Simulation summary

Calculations on the aqueous cleavage of the Al-N bond of Al(OH)2(H2O)-NHAl(OH)2(H2O) (a cluster model of AlN) by HF2⁻ (3 further explicit waters, etchant at 1 mol/L, a path on which the metal first binds the new group) with ωB97M-V/SMD//B3LYP-D4 (remark: this method missed its lab check; includes the metal's uptake of water; the metal may hold too few waters; forms with a further bridge, which can be much lower, were left out) yield a ΔG of the product complex vs. separated reactants (25 °C) of -104.1 kJ mol⁻¹. Calculations on OH⁻-mediated Ge–Si bond scission in the SiGe model cluster GeH(SiH₃)(OH)-SiH₃ in water (3 further explicit waters, etchant at 1 mol/L, associative path) with r²SCAN-D4/SMD//B3LYP-D4 (remark: this method missed its lab check) yield a ΔG of the product complex vs. separated reactants (25 °C) of -5.0 kJ mol⁻¹. Calculations on cleavage of the Si–C bond in SiF₃-CH₃, a molecular model of low-k organosilicate glass, by the HF₂⁻ ion in water (3 further explicit waters, etchant at 1 mol/L, associative path) with ωB97M-V/SMD//B3LYP-D4 (remark: this method missed its lab check) yield a ΔG of the product complex vs. separated reactants (25 °C) of -95.4 kJ mol⁻¹. Calculations on Ge–O bond cleavage in Ge(OH)₂F-OGe(OH)₃ (a cluster model of GeO₂) by H₂O₂ in aqueous solution with the reagent's O–O bond left intact (3 further explicit waters, etchant at 1 mol/L, associative path) with PBE0-D3(BJ)/SMD//B3LYP-D4 (remark: this method missed its lab check) yield a ΔG of the product complex vs. separated reactants (25 °C) of 27.0 kJ mol⁻¹. With ωB97M-V/SMD//B3LYP-D4, we obtain for the aqueous cleavage of the Si-O bond of SiF2-O in the ring SiF2O(SiH2O)4 (a cluster model of SiO2) by F⁻ (3 further explicit waters, etchant at 1 mol/L, associative path) (remark: this method missed its lab check) a ΔG of the product complex vs. separated reactants (25 °C) of -8.4 kJ mol⁻¹. Calculations on Si nitride Si-N bond cleavage by F⁻ (Si(NHSiH₃)₂(NH₂)-NHSiH₃ cluster, water as solvent) (3 further explicit waters, etchant at 1 mol/L, associative path) with ωB97M-V/SMD//B3LYP-D4 (remark: this method missed its lab check) yield a ΔG of the product complex vs. separated reactants (25 °C) of 0.3 kJ mol⁻¹. Calculations on the aqueous cleavage of the Si-Si bond of SiH3-SiH3 (a cluster model of silicon) by F⁻ (3 further explicit waters, etchant at 1 mol/L, associative path) with ωB97M-V/C-PCM//B3LYP-D4 (remark: this method missed its lab check) yield a ΔG of the product complex vs. separated reactants (25 °C) of -48.1 kJ mol⁻¹. With PBE0-D3(BJ)/SMD//B3LYP-D4, we obtain for the Si(NH₂)₃-NHSiH₃ + NH₄⁺/HF₂⁻ reaction in water (Si–N cleavage, silicon nitride cluster model) (3 further explicit waters, etchant at 1 mol/L, its parts already together, associative path) (remark: this method missed its lab check) a ΔG of the product complex vs. separated reactants (25 °C) of -57.1 kJ mol⁻¹.